Compound & Symmetry & expt. & Method & Result \\
\hline
TiS2 & P63mc & TiS2 (P-3m1): band gap 0.2 eV (approximate, degenerate semiconductor) & PBE+D3(BJ) & computed E_gap 0.0 eV \\
Ta2MoCN2 & P-6m2, hexagonal & - & PET-OMat-S (machine-learned potential) & heat of formation -0.7 eV atom⁻¹ \\